DFT results

At the r2SCAN level, the v_{O}–W_{Hf} center in ordered Hf0.5Zr0.5O2 (Pc) (polar orthorhombic phase, Hf and Zr in alternate (001) planes, charge -2, on the O site with 2 Zr at 2.04 to 2.16 Å and 1 Hf at 2.13 Å, atom: Zr with 6 O at 2.19 to 2.50 Å and 1 W at 2.70 Å, 1.8 Å from the defect) shows a Bader charge of Zr (ground state) of 2.17 e and a change in the Bader charge of Zr (from the perfect crystal) of -0.50 e.

According to r2SCAN on r2SCAN+rVV10 geometries, a surface Zr atom (bonded to 7 O, and to O of the adsorbate; 1.2 Å below the adsorbate-free surface's top heavy atom) beside intact adsorbed dicobalt hexacarbonyl tert-butylacetylene on hydroxylated monoclinic ZrO2(-111), with 4.5 bridging OH per nm² (coverage 0.75 per nm²) (remark: at best metastable, as a reacted form is lower; less sure, as electrons probably drifted into a level that the hole pulls down) has a Bader charge of Zr (with the core hole, counting its charge) of 2.73 e.

According to r2SCAN, Zr migration by the vacancy mechanism in OsAl (Pm-3m) (on Al's site, paired with a vacancy of Al) (remark: in the lowest pair an atom of Os has filled the Al vacancy and left its own site empty) has a Bader charge of Zr (in the lowest state) of 1.64 e, a magnetic moment of Zr (in the lowest state) of 0 μB, a relaxation volume (in the lowest state) of 7.0 Å³, a shortest Zr-Os distance (in the lowest state) of 2.67 Å and a shortest Zr-Al distance (in the lowest state) of 2.95 Å.

At the r2SCAN+rVV10 level, single Zr atom on freestanding 1H-MoSe2 monolayer with one Se vacancy in the top Se layer (where it lands from below) shows a Bader charge of Zr of 1.27 e, a Hirshfeld moment of Zr of 1.64 μB, a net spin moment of 4 μB, a shortest Zr-Se distance of 2.59 Å and a shortest Zr-Mo distance of 3.24 Å.

According to r2SCAN on r2SCAN+rVV10 geometries, a Zr atom (in C5H5Zr; bonded to 5 C, and to 3 O of the surface) of the adsorbed product of the step O-H* + (O)2Zr(C5H5)(NMe2)* → (O)3Zr(C5H5)* + HNMe2 (earlier: ZrCp(NMe2)3 binds at O-H and loses NMe2 as HNMe2, then the grafted group loses NMe2 as HNMe2 to another O-H) on non-crystalline SiO2 carrying 4.1 OH per nm² of surface (coverage 0.69 per nm²) (remark: one small patch, and a learned potential made the glass; the surface is metastable, as it has a lower form; the product may have lower forms) has a Bader charge of Zr (ground state) of 2.49 e, a Bader charge of Zr (with the core hole, counting its charge) of 2.45 e and an adsorbate's gain of Bader electrons with the core hole (which overstates the charge transfer) of 0.54.

At the r2SCAN on r2SCAN+rVV10 geometries level, a Zr atom (bonded to 4 Cl, and to N and 2 Ta of the surface) of intact adsorbed ZrCl4 on adsorbate-free cubic-phase TaN(100) with structural distortion (coverage 0.65 per nm²) (remark: the thin slab distorts; the surface is metastable, as it has a lower form) shows a Bader charge of Zr (ground state) of 1.81 e, a Bader charge of Zr (with the core hole, counting its charge) of 1.45 e and an adsorbate's gain of Bader electrons with the core hole (which overstates the charge transfer) of 1.26.

According to r2SCAN+rVV10, one Zr atom on free-standing monolayer 1H-MoS2 with Re in place of one Mo (where it lands) has a Bader charge of Zr of 1.64 e, a Hirshfeld moment of Zr of 0.33 μB, a net spin moment of 1 μB, a shortest Zr-S distance of 2.32 Å and a shortest Zr-Re distance of 2.69 Å.

At the r2SCAN level, Zr diffusing by the vacancy mechanism in cubic Ni3Si (Pm-3m) (on Ni's site, paired with a vacancy of Ni) shows a Bader charge of Zr (at the transition state) of 1.52 e, a magnetic moment of Zr (at the transition state) of 0 μB, a relaxation volume (at the transition state) of 12.0 Å³, a shortest Zr-Ni distance (at the transition state) of 2.50 Å and a shortest Zr-Si distance (at the transition state) of 2.63 Å.

According to r2SCAN, Zr diffusing by the vacancy mechanism in orthorhombic Ni2Si (Pnma) (on Ni's site, paired with a vacancy of Ni, axes b < a < c) has a Bader charge of Zr (in the lowest state) of 1.58 e, a magnetic moment of Zr (in the lowest state) of 0 μB, a relaxation volume (in the lowest state) of 8.6 Å³, a shortest Zr-Ni distance (in the lowest state) of 2.61 Å and a shortest Zr-Si distance (in the lowest state) of 2.62 Å.

According to r2SCAN on r2SCAN+rVV10 geometries, a Zr atom (bonded to 4 Cl, and to 4 W of the surface) of intact adsorbed ZrCl4 on pristine tungsten (110) substrate (coverage 0.88 per nm²) (remark: partly dissociated, with a bond stretched by over 18%) has a Bader charge of Zr (ground state) of 1.63 e, a Bader charge of Zr (with the core hole, counting its charge) of 1.20 e and an adsorbate's gain of Bader electrons with the core hole (which overstates the charge transfer) of 1.31.